At the r2SCAN+D3(BJ) level, Rb2TeO3 (P321) shows a lowest q = 0 optical phonon frequency ν_opt (minus sign if imaginary) of 62.72 1/cm, a one-third of the trace of the high-frequency dielectric tensor of 2.732, a static refractive index n(0) averaged over directions of 1.653 and a birefringence n∥ − n⊥ relative to the optic axis of -0.044.